## (101) surface of α-cristobalite SiO$_2$ with 4.9 Q³ silanols/nm², band of the Si-O stretch of OH bonded to Si (mixed with the bend of OH bonded to Si; motion of the slab's own bonds; 5 modes per cell) at the reacting site before the step O-SiMe3* + SiCl4 → O-SiCl3* + SiMe3Cl (earlier: SiMe3(NMe2) binds at O-H and loses NMe2 as HNMe2), 1.6 nm² surface cell
r2SCAN+rVV10 results
remark: such values missed their lab check in r2SCAN+rVV10
harmonic wavenumber (intensity-weighted mean): 920 cm-1
harmonic wavenumber with D in place of H: 902 cm-1